surface reaction of adsorbed Zr(CH3)Cl3 with adsorbed H, giving adsorbed ZrCl3 and CH4, on the Al-terminated (110) face of D0₂₃-type ZrAl3 | harmonic transition-state theory on optB88-vdW//rev-vdW-DF2 (remark: the same calculation in rev-vdW-DF2 missed its lab check on barriers) | lg(kf/s⁻¹) at 200 °C, site-normalised, unit coverages: 2.9 | lg(kf/s⁻¹) at 300 °C, site-normalised, unit coverages: 4.8 | lg(kf/s⁻¹) at 400 °C, site-normalised, unit coverages: 6.1 | log₁₀(k_−1/s⁻¹), reverse step, per site with θ = 1 for each reacting adsorbate, T = 300 °C: 5.2
CH3CH2OH* → CH2CH2OH* + H* on Mo(110) already carrying 4.5 × 10¹⁴ N(CH3)2/cm², slab area 1.12 × 10⁻¹⁴ cm² per cell | harmonic transition-state theory on r2SCAN+rVV10//rev-vdW-DF2 (remark: the same calculation in rev-vdW-DF2 missed its lab check on clean surfaces' barriers; the layer rearranges into a higher form than its reference, and a lower one may exist) | log₁₀ of the forward rate constant kf (s⁻¹) at 200 °C: 3.3 | log₁₀ of the forward rate constant kf (s⁻¹) at 300 °C: 4.9 | log₁₀ of the forward rate constant kf (s⁻¹) at 400 °C: 6.0 | log₁₀(k_−1/s⁻¹), reverse step, per site with θ = 1 for each reacting adsorbate, T = 300 °C: 2.2 | log10 of the reactive uptake coefficient at 300 °C, excluding site blocking by the layer: -8.0
H-transfer step from adsorbed CHCHCHCCHCH to the Rh(100) surface, CHCHCHCCHCH* → CHCHCCHCHC* + H* | harmonic transition-state theory on optB88-vdW//rev-vdW-DF2 (remark: the same calculation in rev-vdW-DF2 missed its lab check on barriers) | log₁₀ of the forward rate constant kf (s⁻¹) at 200 °C: 7.1 | log₁₀ of the forward rate constant kf (s⁻¹) at 300 °C: 8.2 | log₁₀ of the forward rate constant kf (s⁻¹) at 400 °C: 9.0 | log₁₀(k_−1/s⁻¹), reverse step, per site with θ = 1 for each reacting adsorbate, T = 300 °C: 6.3
reaction Ti(CH3)Cl3* + Al* → Ti(CH3)Cl2* + AlCl* on Al-terminated γ-TiAl(110) precovered with 17.5 Al per nm², slab area 1.37 × 10⁻¹⁴ cm² per cell | harmonic transition-state theory on r2SCAN+rVV10//rev-vdW-DF2 (remark: the same calculation in rev-vdW-DF2 missed its lab check on clean surfaces' barriers; the energy of spin polarization is rev-vdW-DF2's; only an estimate, as no saddle converged; the slab's lower magnetic state isn't used; may be too fast, as any rise to the separated fragments isn't counted) | lg(kf/s⁻¹) at 200 °C, site-normalised, unit coverages: 13.0 | lg(kf/s⁻¹) at 300 °C, site-normalised, unit coverages: 13.1 | lg(kf/s⁻¹) at 400 °C, site-normalised, unit coverages: 13.1